Calculated properties

the aqueous equilibrium [Au(H2O)4]³⁺ + SO4²⁻ ⇌ [Au(HSO4)(OH)(H2O)2]⁺ + H2O, ligand, in any protonation state: sulfate by PBE0-D3(BJ)/SMD//B3LYP-D4 with no outer waters (remark: the same calculation in ωB97M-V/SMD missed its lab check; the method's mean absolute error on like measurements is 8.8 log units) => log10 of the binding constant at 25 °C 31.2